Computed values

With HSE06, we obtain for a defect pair of Si at the B position and a B vacancy in h-BN (P63/mmc, hexagonal) (at the measured lattice, charge -3, spin 1/2, about C1 symmetry, nucleus: N with 2 B at 1.43 Å and 1 Si at 1.80 Å, 1.8 Å from the atom with the most spin) an isotropic ¹⁴N hfcc of 21.7 MHz, a dipolar hyperfine coupling T of ¹⁴N (A∥ = A_iso + 2T) of 2.45 MHz, an e²Qq/h (¹⁴N) of -0.68 MHz, a η of 0.40, a ∫(ρ↑ − ρ↓) dV over the atom's Voronoi cell of 0.050 electrons and a Ns↑ − Ns↓ in the atom's PAW sphere of 0.007 electrons.

With r2SCAN+rVV10, we obtain for a C atom (bonded to 2 H, C and Zn; C-C 1.52 Å, C-Zn 1.95 Å) of intact adsorbed ZnEt2 on Ru(0001)-(2×2) with 0.25 ML of O in hcp sites (adsorbate coverage of 0.57 per nm²) (remark: at best metastable, as a reacted form is lower) a min. C-H bond distance of 1.09 Å, a max. C-H bond distance of 1.10 Å and a height above the topmost non-hydrogen atom of the adsorbate-free surface of 2.5 Å.

With r2SCAN, we obtain for a Ga atom (with a share of the trapped electrons; neighbours O at 1.87, 1.93 and 2.01 Å; nearest metal In at 2.56 Å; 3.28 Å from the defect) at interstitial H (charge -1; as a hydroxyl; nearest metals In at 2.4 Å, Ga at 2.5 Å, Ga at 2.7 Å, In at 2.8 Å and In at 2.8 Å) in amorphous In-Ga-Zn-O (In:Ga:Zn = 1:4:1) (remark: a learned potential made the glass; metals trap two of the electrons, and in HSE06 such forms are almost never as stable as charge +1; includes a lasting rearrangement of the glass) a s-electron gain inside the atomic sphere vs. the same atom with no defect of 0.13.

With rev-vdW-DF2, we obtain for monolayer AlSe (GaSe type) on monolayer PtSe2, antiparallel-stacked, AbC BaaB (stacking listed bottom to top, anions in uppercase, layers strained to a common in-plane lattice constant) (remark: not checked against measurements) a dipole potential step (upper vacuum relative to lower vacuum) of 181.1 mV, an interlayer shear mode frequency in the rigid-layer approximation of 15.5 1/cm and a layer-breathing mode (LBM) frequency for rigid layers of 27.9 1/cm.

Calculations on the reaction Hf* + 4 Cl* + 2 PF3(g) → Hf vacancy + HfCl4(PF3)2(g) at a top Hf atom (originally bonded to 4 O and 3 Cl) on HfO2(-111) (monoclinic, chlorinated surface, 9.2 Cl/nm²) (A = 1.31 nm² per surface cell) with r2SCAN+rVV10 (remark: not checked against measurements; includes the strain of a crowded layer; may include a rearrangement of the surface) yield a ΔE_rxn per atom removed (overall reaction) of 0.86 eV.

With PBEsol, we obtain for the band of the umbrella of CH3 bonded to O (one mode per cell) at the reacting site before the step OMe* + H* → MeOH (earlier: MeOH dissociates at a bond to H) on clean Rh(111) (A_cell = 1.0 nm²) (remark: such values missed their lab check in r2SCAN+rVV10) a harmonic frequency of 1374 1/cm.

With HISS, we obtain for HfSiO4/Si(001) interface with a nearby oxygen vacancy (interface 1: HfSiO4/top Si(001) face, depth into amorphous HfSiO4: 7.1 Å, site coordination: 2 Hf + 1 Si) (remark: one site in one model; a metastable level in HSE06; the same calculation in HSE06 missed its lab check) an Et − Ev (+1/0), Si of 0.38 eV.

Calculations on an individual Bi atom on the (0001) surface of Zr with r2SCAN+rVV10 (remark: this method missed its lab check on metal adatoms; the slab's magnetism may be an artefact) yield an adsorption energy relative to the free atom (negative = bound) of -4.143 eV.

Calculations on Zr at the Σ27 (115)[1-10] symmetric tilt grain boundary in fcc Cu (substituting on the most open Cu site, one solute atom per 1.00 nm²) with r2SCAN (remark: this method missed its lab check) yield a ΔE_seg (bulk Cu substitutional reference, negative = exothermic segregation) of -0.92 eV.

Calculations on the conversion of adsorbed N2H4 to 2 NH2 adsorbates on acac/Mo(110) at a surface ligand density of 2.3 nm⁻² (1.75 nm² cell, acac: acetylacetonate) with RPBE//rev-vdW-DF2 (remark: the layer rearranges into a lower form than its reference; the layer has a lower arrangement that the search missed) yield a reverse barrier height, Eb,rev, from products at infinite separation on the surface of 2.72 eV.

With ωB97X-D3(BJ), we obtain for the formation of [Cu(SiH2Cl)(acac)Cl] from [Cu(acac)] and SiH2Cl2 by gas-phase oxidative addition (acac: acetylacetonate) (remark: a species has a lower, rearranged form; a species is a high-lying triplet, not what would really form) a Si–Cl distance in the product (broken bond) of 3.19 Å, a MBO of the broken Si–Cl bond in the product of 0.10, a length of the newly formed Cu–Si bond in the product of 2.63 Å, a Mayer bond order of the new Cu-Si bond in the product of 0.34, a length of the newly formed Cu–Cl bond in the product of 2.15 Å and a Mayer bond order of the new Cu-Cl bond in the product of 0.95.

Calculations on the aqueous oxidation of the Si-B bond of SiH2(OH)-BH3⁻ (a cluster model of boron-doped silicon) by H2O2 with NH3 (3 more explicit waters, c(etchant) = 1 mol/L, etchant preassembled, oxidation in one step) with ωB97M-V/C-PCM//B3LYP-D4 (remark: this method missed its lab check; the change with temperature is unreliable) yield a log10 of the reaction rate per bond in 1/s from the Eyring equation at 80 °C with the preassociated etchant complex at 1 M of -5.7.